DFT results

## Si(111) with one H bonded to every outermost Si atom, etch step (*Si)SiF3 + H2O2(g) → *Si(OH) + SiF3(OH)(g) (H2O2 breaking the last Si-Si back bond; once the site has reacted with 2 HF), 1.15 nm² cell
r²SCAN+rVV10 results
remark: this method missed its lab check on barriers; a lower path may exist
activation barrier relative to the adsorbed state: 0.71 eV
transition state energy with respect to the separated reactants: 0.41 eV
reverse barrier height referenced to the adsorbed products: 6.07 eV
max_(i<j) (E_j − E_i) along the reaction path, including desorption: 0.71 eV

## hydroxylated (101) surface of α-cristobalite SiO2 with 4.9 single silanol groups nm⁻², etch step (*CH2)2(*O)SiF + H2O(g) → (*CH2)(*O)SiF(OH) + *CH3 (H2O breaking the Si-C back bond; CH2 in place of two of the site's O neighbours), 1.63 nm² cell
ωB97M-V//r²SCAN+rVV10 results
remark: r2SCAN+rVV10 missed its lab check on barriers
activation barrier relative to the adsorbed state: 2.30 eV
transition state energy with respect to the separated reactants: 1.74 eV
E_a,rev: 2.30 eV

## otherwise H-saturated Si(110), reaction SiH4(g) → SiH3* + H* (dissociative adsorption) at two bonded surface atoms (bare Ge and bare Ge), 1.25 nm² cell
HSE06-D3(BJ)//r²SCAN+rVV10 with a CCSD(T) cluster correction results
remark: r2SCAN+rVV10 missed its lab check on barriers
activation barrier relative to the adsorbed state: 0.82 eV
E_TS relative to separated reactants: 0.49 eV
reverse reaction barrier: 2.31 eV
overall energy barrier (largest rise from any state to a later one): 0.82 eV

## Cl-terminated Ge(111), reaction SiH4(g) + Cl* → H* + SiH3Cl(g) (exchange with a surface group; the two bonds swap partners) at a surface Ge atom, 1.25 nm² cell
r²SCAN+rVV10 results
remark: not checked against measurements
activation barrier relative to the adsorbed state: 1.75 eV
E_TS relative to separated reactants: 1.61 eV
E_b,rev referenced to the adsorbed products: 2.08 eV
ΔE‡_overall, largest rise from any state to a subsequent one, desorption step included: 1.75 eV

## β-Si3N4(0001) with 6.0 OH/nm² and 6.0 NH/nm², reaction O-H* + MoO2Br2 → O-MoOBr2(OH)*, 1.50 nm² cell
HSE06-D3(BJ)//r²SCAN+rVV10 results
remark: r2SCAN+rVV10 missed its lab check on barriers; a lower path may exist; the slab has a lower form
activation energy from the adsorbed state: 1.44 eV
E_TS relative to the separated reactants: 0.53 eV

## otherwise H-saturated Ge(110), reaction CH3* + H* → CH4(g) (recombinative desorption) at two bonded surface atoms (Ge-CH3 and Sn-H), 1.36 nm² cell
HSE06-D3(BJ)//r²SCAN+rVV10 with a CCSD(T) cluster correction results
remark: r2SCAN+rVV10 missed its lab check on barriers; a higher saddle may lie on the way; the surface rearranged as it relaxed
activation energy: 2.35 eV
E_b,rev referenced to the adsorbed products: 1.87 eV